DFT results

formula, space group, method, result
CdFe2S4, I-42m, r2SCAN+rVV10, crystallographic density D_x 3.85 g/cm^3; decomposition energy ΔE_d (compound minus competing phases) 107 meV per atom; cohesive energy (E_coh) 3.87 eV atom⁻¹
ZrScCoO5, "P21/c, #14", r2SCAN+U, crystallographic density D_x 5.36 g/cm^3; decomposition energy ΔE_d (compound minus competing phases) 43 meV per atom
BaHfWO6, Pnma, DFT (r2SCAN), crystallographic density D_x 6.73 g/cm^3; cohesive energy (E_coh) 6.83 eV atom⁻¹
MgSc2S4, Cm, DFT (r2SCAN), crystallographic density D_x 3.01 g/cm^3; decomposition energy ΔE_d (compound minus competing phases) 67 meV per atom; cohesive energy (E_coh) 5.08 eV atom⁻¹
AgCaSrF5, "Pnma, #62", DFT (r2SCAN), crystallographic density D_x 4.81 g/cm^3; decomposition energy ΔE_d (compound minus competing phases) 59 meV per atom; cohesive energy (E_coh) 4.81 eV atom⁻¹
SiTeSe, "I41/acd, #142", r2SCAN+rVV10, crystallographic density D_x 4.31 g/cm^3; decomposition energy ΔE_d (compound minus competing phases) 14 meV per atom; cohesive energy (E_coh) 3.62 eV atom⁻¹
Mn6V2Nb, "Fmmm, #69", DFT (r2SCAN), crystallographic density D_x 6.64 g/cm^3; decomposition energy ΔE_d (compound minus competing phases) 38 meV per atom; cohesive energy (E_coh) 3.99 eV atom⁻¹; D(E_F) 0.49 per eV per atom
InCu5O4, "I222, #23", DFT (r2SCAN), crystallographic density D_x 6.03 g/cm^3; decomposition energy ΔE_d (compound minus competing phases) 122 meV per atom; cohesive energy (E_coh) 4.05 eV atom⁻¹; D(E_F) 0.07 per eV per atom
TiSbCO5, "P21/c, #14", r2SCAN+U+rVV10, crystallographic density D_x 4.32 g/cm^3; decomposition energy ΔE_d (compound minus competing phases) 126 meV per atom
LuAg3Br6, P2/m, r2SCAN+rVV10, crystallographic density D_x 5.82 g/cm^3; decomposition energy ΔE_d (compound minus competing phases) 31 meV per atom; cohesive energy (E_coh) 3.35 eV atom⁻¹
RhCo2, "Pnma, #62", DFT (r2SCAN), crystallographic density D_x 10.12 g/cm^3; decomposition energy ΔE_d (compound minus competing phases) 1 meV per atom; cohesive energy (E_coh) 4.98 eV atom⁻¹; D(E_F) 0.63 per eV per atom
Al5B3C6, Cm, DFT (r2SCAN), crystallographic density D_x 2.37 g/cm^3; decomposition energy ΔE_d (compound minus competing phases) 147 meV per atom; cohesive energy (E_coh) 5.92 eV atom⁻¹